Simulation summary

r²SCAN+U gives Cs15Na5CoMo9O40 (No. 1) (remark: the magnetic order is undecided) a total magnetic moment per atom of 0.01 μB per atom. r²SCAN+rVV10 predicts that CuCdZnTe3 (No. 12) has a total magnetic moment per atom of 0.00 μB per atom. HSEsol gives Cd7Zn24AlPTe31 (No. 160) a total magnetic moment per atom of 0.00 μB per atom. HSE06 predicts that Ni2GaO2(BO3) (No. 55) has a total magnetic moment per atom of 0.00 μB per atom.